DFT results

Compound	Symmetry	Case	Theory	Remark	Result	experimental value
oxygen difluoride	Aea2	(111) surface plane	r2SCAN+rVV10	-	surface energy 0.08 J/m²	-
alumina	C2/m	-	HSE06 hybrid DFT	-	calculated energy band gap 5.77 eV	Al2O3 (hR10, R-3c): band gap 8.7 eV (ceramic, >99% purity)
Sr₃Pd₂Cu	P-3m1	(11-20) surface plane	r2SCAN meta-GGA	-	surface energy 0.55 J/m²	-
IrOs₂Te₆	Pnma	compare: mixture	RPBE	-	V0 (RPBE) 24.76 Å3/atom; E_form (GGA-RPBE) -0.076 eV/atom	-
Tb₅O₄F₇	Aem2	(010) surface plane, a different cut	r2SCAN meta-GGA	may be polar	surface energy 3.27 J/m²	-
MgNiP₂O₇	P1	-	r2SCAN+U	the magnetic order is undecided	largest atom-resolved magnetic moment 1.74 Bohr magnetons	-
Th2S3-type titanium(III) oxide	-	-	r2SCAN+U	-	largest atom-resolved magnetic moment 0.52 Bohr magnetons; magnetization 0.00 T	-
Mg₂HgCdS₄	I-42m	-	HSE06 hybrid DFT	-	birefringence at 193 nm from the HSE06 band structure 0.183; real part of the complex refractive index at 193 nm from HSE06 bands 2.61	-
BePO₂N	Cc	-	HSE06 hybrid DFT	-	calculated direct gap Eg^dir 7.42 eV	-
KAg₃Au₂	P6/mmm	-	r2SCAN meta-GGA	-	ΔEf -0.14 eV/atom	-
SrCuAsH	P4/nmm	-	r2SCAN+rVV10	-	minimum principal-axis plasma energy ħω_p,min 1.88 eV; intermediate principal plasma energy normalized to the largest 1; solar absorptance of a flat surface 59 %; visible light transmittance of a film 10 nm thick 68 %; plasmonic FOM (−Re ε/Im ε) at 1064 nm 5.24; reflectance R at λ = 1064 nm 80 %	-
dysprosium disulfide	P2₁/c	-	HSE06 hybrid DFT	4f levels left out	calculated direct gap Eg^dir 1.86 eV	-
AcPd	Pm-3m	-	r2SCAN meta-GGA	-	magnetic moment 0.00 μ_B/atom	-
Na3Li2Cu3Ti4O12	Cmcm	-	r2SCAN+U	-	elastic shear modulus 54 GPa; E-modulus 138 GPa	-
MgScN₂	R-3m	-	r2SCAN meta-GGA	-	atomic volume 11.0 Å3/atom	-
FeAl(BO₃)₂	R-3	-	r2SCAN+U	-	magnetic moment 0.00 μ_B/atom	-